Computed values

- Cs₃CaSn₂Br₉ (space group #164), Mössbauer signal from 119Sn nuclei: r2SCAN+rVV10 Sn Mössbauer shift δ (w.r.t. CaSnO₃ or SnO₂) 4.16 mm/s, tin quadrupole splitting Δ 0.00 mm/s, tin electric field gradient (V_zz) 0.052 ×10²¹ V/m², EFG asymmetry parameter η at the Sn site 0.00
- RhPd₅Sn₂ (space group #55), Mössbauer signal from 119Sn nuclei: r²SCAN Sn Mössbauer shift δ (w.r.t. CaSnO₃ or SnO₂) 1.64 mm/s, tin quadrupole splitting Δ -0.15 mm/s, tin electric field gradient (V_zz) 1.84 ×10²¹ V/m², EFG asymmetry parameter η at the Sn site 0.11
- Ag3Bi3SnSe8 (space group R-3m), 119Sn Mössbauer spectrum: r2SCAN+rVV10 Sn Mössbauer shift δ (w.r.t. CaSnO₃ or SnO₂) 1.46 mm/s, tin quadrupole splitting Δ 0.09 mm/s, tin electric field gradient (V_zz) -1.03 ×10²¹ V/m², EFG asymmetry parameter η at the Sn site 0.00
- BaHgSn₂Cl₈ (space group #2), Mössbauer signal from 119Sn nuclei: r2SCAN+rVV10 Sn Mössbauer shift δ (w.r.t. CaSnO₃ or SnO₂) 3.91 mm/s, tin quadrupole splitting Δ 1.02 mm/s, tin electric field gradient (V_zz) -12.2 ×10²¹ V/m², EFG asymmetry parameter η at the Sn site 0.21